Calculated properties

Task: estimate the r2SCAN+rVV10//rev-vdW-DF2 result for the reaction Ta((CH3)3CN)(N(CH3)2)2(NH)* → Ta((CH3)3CN)(N(CH3)2)2N* + H* on N-terminated ε-TaN(10-11) (remark: this method puts whole depositions too far uphill).
Answer: energy of reaction with all species adsorbed separately -0.90 eV

Q: What does ωB97M-V//ωB97X-D3(BJ) give for the gas-phase dissociation TiMeCl⁻ → TiMe + Cl⁻ (remark: not checked against measurements; a ground state's spin is unsure)?
A: The reaction energy for dissociation at 0 K is 2.36 eV.

Q: What does r2SCAN with HSE06 band edges give for N_O in m-HfO2 (Wyckoff 4e, neighbour shell 3 × Hf + 1 × O, d_avg = 2.19 Å) (remark: the host's gap may be too narrow; this method missed its lab check)?
A: The (2+/0) transition level above the valence band is 1.50 eV, the (2+/0) transition level below the conduction band is 4.18 eV, the (0/−) acceptor level above the valence band is 2.12 eV and the (0/−) acceptor level below the conduction band is 3.56 eV.

Task: estimate the r2SCAN+rVV10 result for the reaction HfCp2Me2 → C12H15Hf* + H* (by C-H scission; HfCp2Me2 = bis(cyclopentadienyl)dimethylhafnium) at a full inhibitor layer of pyridine (bound by pyridine → pyridine*; 2.5 per nm²), less one molecule per cell, on clean (0001) facet of Ru (1.57 nm² supercell).
Answer: C–H distance between the reacting atoms in the transition state 1.42 Å, H–Ru distance between the reacting atoms in the transition state 1.68 Å and C–Ru distance between the reacting atoms in the transition state 2.10 Å

Task: estimate the r2SCAN+rVV10 result for the reaction Hf(NMe2)4 → C8H23HfN4* + H* (by C-H scission; Hf(NMe2)4 = tetrakis(dimethylamido)hafnium) at a full inhibitor layer of 1,3-diisopropylimidazol-2-ylidene (bound by IiPr → C9H15N2* + ½ H2; 1.3 per nm²) on clean (110) facet of W (1.48 nm² supercell) (remark: not checked against measurements).
Answer: transition-state level, with the zero of energy at the separated reactants -0.46 eV, transition-state energy relative to the adsorbed state 0.65 eV, increase in TS energy caused by the inhibitor, relative to the uninhibited surface, each at its best site 3.16 eV and adsorbed-product state energy with respect to the isolated reactants -1.89 eV

Task: estimate the scalar-relativistic ωB97M-V result for a pair of neutral B and Te atoms in vacuum (lowest state found, referenced to the free atoms) (remark: not checked against measurements).
Answer: E_int at R = 1.6 Å -1.014 eV and E_int at R = 1.8 Å -3.325 eV

Q: What does r2SCAN with a full core hole give for an O atom (of a hydroxyl; neighbours In at 2.16 Å (which has 6 O), In at 2.16 Å (6 O), Zn at 2.39 Å (5 O); H at 0.985 Å; 0.98 Å from the defect) at interstitial H (charge +1; as a hydroxyl; nearest metals Zn at 2.2 Å, In at 2.5 Å, In at 2.6 Å, In at 2.7 Å and In at 2.9 Å) in amorphous mixed oxide of indium, gallium and zinc in the atomic proportions 10:1:1 (smeared by 1 eV, energy axis anchored to the peak position measured for ZnO) (remark: not checked against measurements; a learned potential made the glass)?
A: The cross section at the 1st of 2 maxima in the O K-edge NEXAFS spectrum is 1.26 Mb and the oxygen K-edge photoabsorption cross section at peak 2 of 2 is 0.79 Mb.

Q: What does LAK + Boltzmann transport with a constant mean free path give for Re3N (P-6m2, No. 187) (r2SCAN-optimized geometry) (remark: the same calculation in r2SCAN missed its lab check)?
A: The Hall carrier density at 295 K from the absolute value of the average Hall coefficient is 12.3 ×10²² cm⁻³ and the Hall-effect mobility at 295 K per nm of carrier mean free path is 0.589 cm²/(V s).

Q: What does harmonic transition-state theory on rev-vdW-DF2 give for the reaction RhCp(CO)2* → Rh(cyclo[CCHCHCHCH])(CO)2* + H* on Rh(111) precovered with 1.9 (Cp) per nm² (surface cell area 1.57 nm²) (remark: this method missed its lab check on clean surfaces' barriers; may be too fast, as any rise to the separated fragments isn't counted)?
A: The log10 of the rate constant of the forward reaction in s⁻¹ at 200 °C is 6.5, the log10 of the rate constant of the forward reaction in s⁻¹ at 300 °C is 7.6, the log10 of the rate constant of the forward reaction in s⁻¹ at 400 °C is 8.3 and the log10 of the reactive sticking probability at 300 °C, assuming no blocking by the layer is 0.0.

Task: estimate the ωB97M-V/C-PCM//B3LYP-D4 result for aqueous Si-Ge scission with OH⁻ as the etching species (Si(GeH3)3-GeH3 cluster for SiGe) (3 additional explicit H₂O, etchant at 1 mol L⁻¹, associative reaction path) (remark: this method missed its lab check).
Answer: Gibbs free energy of the reactant complex relative to the separated reactants at 25 °C 43.5 kJ/mol, Gibbs free energy of the first transition state (Si-O bond formation) relative to the separated reactants at 25 °C 44.9 kJ/mol, Gibbs energy change from the separated reactants to the first intermediate (adduct) at 25 °C 21.4 kJ/mol, ΔG(IM2) relative to isolated reactants (bond cleaved, new group on central atom, T = 25 °C) 25.8 kJ/mol, TS3 free energy referenced to the free reactants (H transfer, 25 °C) 31.2 kJ/mol and product-complex free energy at 25 °C, referenced to the free reactants -44.1 kJ/mol

Q: What does optB88-vdW on rev-vdW-DF2 geometries give for an ordered monolayer of the silanetriol C12H12O3Si (O-H* + R-Si(OH)3 → O-Si(OH)2R* + H2O, R = biphenyl-4-yl) on α-quartz SiO2(0001) with 9.7 geminal silanols per nm² (3.25 molecules per nm², 2 per cell) (remark: this kind of calculation missed its lab check; such changes were mostly too negative; the silanes aren't cross-linked)?
A: The Φ_coated − Φ_uncoated (step in E_vac at zero band bending) is -1.04 eV.

Task: estimate the B2GP-PLYP-D3(BJ)//ωB97X-D3(BJ) result for Rh(SiH3)⁻ formation from gaseous Rh(SiH3)(CO) by electron-induced dipolar dissociation with loss of CO⁺ (remark: not checked against measurements; spin-contaminated).
Answer: thermodynamic threshold (T = 0 K) 15.29 eV

Task: estimate the harmonic transition-state theory on r2SCAN+rVV10//rev-vdW-DF2 result for the reaction AlI3* → AlI2* + I* on Al-terminated γ-TiAl(110) (remark: the same calculation in rev-vdW-DF2 missed its lab check on barriers; it probably has a faster way to split; no saddle was found on the path; the slab's lower magnetic state isn't used; a reactant or product has no intact minimum).
Answer: log10 of the reverse rate constant in s⁻¹ at 300 °C, per site at unit coverages 12.5

Task: estimate the PBEsol + defect scattering theory result for W_Ni in Ni2Si (Pnma, No. 62) (Ni (4c), 1NN: Si, 2.32 Å) (remark: not checked against measurements).
Answer: orientationally averaged specific residual resistivity (dilute limit) 34.2 μΩ cm per at.%

Task: estimate the LDA result for HfO2 with the monoclinic P21/c structure, Sc acceptors on 6.25% of the cation sublattice, O-site vacancies (1.56%) providing charge compensation (zero external stress, random alloy modelled by one Hf30Sc2O63 SQS) (remark: not checked against measurements).
Answer: min(apc, bpc, cpc) 5.055 Å, intermediate pseudo-cubic cell parameter 5.133 Å and longest cell edge in the pseudocubic setting 5.216 Å

Q: What does r2SCAN+rVV10//rev-vdW-DF2 give for the reaction cyclo[CCCHCHCH]* → CHCHCHCC* on Ni/Si-terminated NiSi(111) precovered with 13.0 Si per nm² (surface cell area 1.16 nm²) (remark: the same calculation in rev-vdW-DF2 missed its lab check on clean surfaces' barriers; the surface itself rearranges)?
A: The ETS − EIS, with the adsorbed reactant as initial state is 2.37 eV, the reverse activation barrier from the adsorbed product is 1.24 eV and the transition-state energy relative to that on the clean surface, both referenced to the gas phase is 0.46 eV.